First-principles data

When a Sb_Sn center in aluminum tin tungsten oxide (Al2SnWO8) [Cm] (on 1 of 4 sublattice sites) is calculated with mBEEF (remark: doubtful: it includes the strain energy of another functional's geometry), the energy of substitution is 0.9 eV.

When an In_Sn center (site 1 of 2) in SnSi3C2Ge2 [Pm] (on 1 of 4 sublattice sites) is calculated with DFT (r2SCAN), the energy of substitution is -0.2 eV.

When a Ni_Co center in L12 VCo3 (on 1 of 24 sublattice sites) is calculated with PET-OMat-S (machine-learned potential), the energy of substitution is -0.1 eV.

We ran DFT (r2SCAN) on a C_Zn center in zinc blende ZnTe (on 1 of 16 sublattice sites) and found that its energy of substitution is 5.8 eV.

When a Ga_Al center (site 1 of 2) in Co-Ni-Cu-Al compound Co2NiCuAl4 [Amm2] (on 1 of 16 sublattice sites) is calculated with hybrid DFT (HSE06), the energy of substitution is 0.6 eV.

We ran r2SCAN+D3(BJ)-ATM+SOC on a Cl_S center in Sb2SSe2 [R3m] (on 1 of 7 sublattice sites) (remark: doubtful: it includes the strain energy of another functional's geometry) and found that its energy of substitution is -0.4 eV.

When V substituting for Nb in NbAs2 [C2/m] (1 in 16) is calculated with optB88-vdW (remark: doubtful: it includes the strain energy of another functional's geometry), the energy of substitution is 0.7 eV.

We ran PET-OMat-S (machine-learned potential) on a Co_Ni center in Hf-Zr-Ni compound Hf2ZrNi [P4/mmm] (on 1 of 8 sublattice sites) and found that its energy of substitution is 0.1 eV.

We ran optB88-vdW on Zn substituting for In (site 1 of 3) in YSc2In3N6 [Pmm2] (1 in 6) (remark: doubtful: it includes the strain energy of another functional's geometry) and found that its energy of substitution is 0.8 eV.

When Cu substituting for Zn (site 6 of 8) in Zn8S3Te5 [Pm] (1 in 16) is calculated with r2SCAN+rVV10, the energy of substitution is 1.1 eV.

We ran DFT (PBEsol) on a Zn_Mg center (site 5 of 5) in Mg-In compound Mg5In [C2] (on 1 of 50 sublattice sites) and found that its energy of substitution is 0.2 eV.

We ran DFT (r2SCAN) on In substituting for Zn in Sc3ZnN2 [P63/mmc] (1 in 8) and found that its energy of substitution is -0.9 eV.

When a Mg_Zn center (site 1 of 3) in Ca-Zn compound CaZn11 [I4_1/amd] (on 1 of 22 sublattice sites) is calculated with DFT (LDA) (remark: doubtful: it includes the strain energy of another functional's geometry), the energy of substitution is -0.2 eV.

We ran r2SCAN+D3(BJ) on an Al_Sn center in hafnium tin telluride (HfSnTe4) [P3m1] (on 1 of 4 sublattice sites) and found that its energy of substitution is -0.5 eV.

When a Si_P center in barium magnesium phosphide (BaMg2P2) [I4/mmm] (on 1 of 18 sublattice sites) is calculated with DFT (PBEsol) (remark: doubtful), the energy of substitution is 2.3 eV.

When a Hg_In center in indium gallium antimonide (InGaSb2) [C222] (on 1 of 8 sublattice sites) is calculated with OFR2 (remark: doubtful: it includes the strain energy of another functional's geometry), the energy of substitution is 0.2 eV.

We ran DFT (PBEsol) on a Bi_Ge center (site 2 of 2) in MgSnGe2O6 [R3] (on 1 of 8 sublattice sites) and found that its energy of substitution is 3.4 eV.

When a S_N center (next to 6 Y) in yttrium scandium nitride (YScN2) [P-3m1] (on 1 of 24 sublattice sites) is calculated with MACE-MPA-0+D3(BJ) (machine-learned potential), the energy of substitution is 0.4 eV.

When a Si_Ga center (5-fold site) in La-Zn-Ga-Al compound La2ZnGa3Al4 [P-4m2] (on 1 of 12 sublattice sites) is calculated with DFT (r2SCAN), the energy of substitution is 0.5 eV.

We ran DFT (PBEsol) on a Cu_Cd center in Ca2CdAsSb [Cmc2_1] (on 1 of 6 sublattice sites) (remark: doubtful) and found that its energy of substitution is 0.7 eV.

When a Ta_W center (site 1 of 2) in tungsten oxide (W3O8) [P2/c] (on 1 of 12 sublattice sites) is calculated with DFT (r2SCAN), the energy of substitution is -3.1 eV.

We ran DFT (r2SCAN) on a Ga_Sn center in magnesium silver tin telluride (MgAg2SnTe4) [I-4] (on 1 of 5 sublattice sites) and found that its energy of substitution is -0.1 eV.

We ran hybrid DFT (HSE06) on a F_O center (site 6 of 7) in lead zirconium oxide (PbZr3O7) [P2_1/m] (on 1 of 28 sublattice sites) (remark: doubtful: it includes the strain energy of another functional's geometry) and found that its energy of substitution is 1.8 eV.

We ran DFT (r2SCAN) on a Pb_Mg center in Sr2Mg2SiGe [P4mm] (on 1 of 8 sublattice sites) and found that its energy of substitution is 1.3 eV.